{"formula": "indium gallium phosphide (In5Ga3P8)", "sg": "R3m", "xc": "PBEsol", "lowest optical phonon at the zone centre (negative if imaginary) [cm⁻¹]": 29.61, "mean lattice thermal conductivity at 300 K [W/(m K)]": 26.29, "lattice thermal conductivity across the c axis at 300 K [W/(m K)]": 28.72, "lattice thermal conductivity along the c axis at 300 K [W/(m K)]": 21.44, "mean lattice thermal conductivity at 300 K with a single isotope of each element [W/(m K)]": 26.69}